First-principles data

LaAg4In (F-43m, cubic)
functional: r2SCAN
remark: doubtful: the gap is so narrow that the bands may be inverted
hole conductivity effective mass (directional harmonic mean): 0.220 m_0